According to revTPSS, Pb2ZrTiO6 (R3m) (remark: doubtful: it includes the strain energy of another functional's geometry) has an energy relative to the Pmm2 structure of -11.65 meV/atom.